First-principles data

* Te8S (C2, no. 5), temperature: 300, bands: hse06, carriers: electrons, doping: 19: strained cells' stresses (r²SCAN+rVV10) longitudinal modulus, as AMSET was given it 43 GPa